Compound; Space group; measured; Theory; Remark; Result
K2Er4Cu4S9; No. 12; -; r2SCAN shifted to the HSE06 gap; -; "real part of the refractive index at 589 nm with the electric field 16° off the a axis 2.58; index of refraction along b at a wavelength of 589 nm 2.62; n(589 nm) at 36° from c 2.73"
BaIrSb; No. 198; -; r2SCAN+rVV10; -; "Ba 5d PDOS at EF (states/eV/Ba atom) 0.16; Ir 5d PDOS at EF (states/eV/Ir atom) 0.25; Sb 5s PDOS at EF (states/eV/Sb atom) 0.011; Sb 5p PDOS at EF (states/eV/Sb atom) 0.20"
V4Ru5Ga; No. 123; -; DFT-r2SCAN; -; "stiffness coefficient c11 384 GPa; stiffness coefficient c12 183 GPa; stiffness coefficient c13 186 GPa; stiffness coefficient c33 380 GPa; stiffness coefficient c44 112 GPa; stiffness coefficient c66 120 GPa"
Ir4Sn3Si; No. 6; -; DFT-r2SCAN; -; DOS at the Fermi level 0.37 per eV per atom
polar Dion–Jacobson phase CsNdNb2O7; -; CsNdNb2O7 (phase not stated): band gap = 3.64 eV (powder); DFT-HSE06; 4f levels left out; theoretical energy band gap 4.1 eV
Ta4AuAlC2; No. 187; -; DFT-r2SCAN; -; "mean Bader charge on tantalum atoms 1.34 e; mean Bader charge on gold atoms -1.11 e; mean Bader charge on aluminum atoms -0.18 e; mean Bader charge on carbon atoms -2.03 e"
Cs2PuF6; P-3m1; -; DFT-r2SCAN; -; on-site magnetic moment m_Pu 3.51 μ_B
CuAsTeO6; No. 163; -; DFT-r2SCAN; -; enthalpy of formation -1.0 eV atom⁻¹
La(SeO3)2; No. 14; -; DFT-r2SCAN; -; "Se–O nearest-neighbor distance 1.67 Å; La–O nearest-neighbor distance 2.44 Å"
chromium triiodide; No. 148; -; r2SCAN+U+rVV10; -; "me* in the ab plane 4.0 m0; conduction-band effective mass along c 2.0 m0"
LaYMg14; Amm2; -; DFT-r2SCAN; -; "per-atom electron population of the occupied La(5d) states 3.6; band center ε_5d − EF of occupied La states -1.21 eV; per-atom electron population of the occupied La(4f) states 0.1; band center ε_4f − EF of occupied La states -0.85 eV; per-atom electron population of the occupied Y(4d) states 2.7; band center ε_4d − EF of occupied Y states -1.20 eV"
Mg4GeSi; No. 123; -; DFT-r2SCAN; -; "me* in the ab plane 0.32 m0; conduction-band effective mass along c 0.21 m0"
RbHgI; No. 129; -; r2SCAN+rVV10; -; "mean Bader charge on rubidium atoms 0.81 e; mean Bader charge on mercury atoms -0.05 e; mean Bader charge on iodine atoms -0.76 e"
K2SrCr2O8; No. 166; -; DFT-r2SCAN; -; valence-band hole effective mass within the ab plane 2.1 m0
Ti4Pd3Au2; C2/m; -; DFT-r2SCAN; -; "mean Bader charge on titanium atoms 1.33 e; mean Bader charge on palladium atoms -0.90 e; mean Bader charge on gold atoms -1.30 e"
Li2ThGeSe4; P2/m; -; DFT-r2SCAN; -; "Li–Se nearest-neighbor distance 2.82 Å; Ge–Se nearest-neighbor distance 2.84 Å; Th–Se nearest-neighbor distance 2.87 Å"